| crystal | case | method | QB(Na) [e] | Hirshfeld-partitioned spin magnetization on Na [Bohr magnetons] | spin moment of the whole cell (N↑ − N↓) [Bohr magnetons] | minimum Na–W separation [angstrom] |
|---|---|---|---|---|---|---|
| lone sodium atom on a free-standing one-layer 1H-WSe2 membrane with one missing Se atom in the top face | adsorbed from above | r2SCAN+rVV10 | 0.87 | 0.01 | 1 | 3.29 |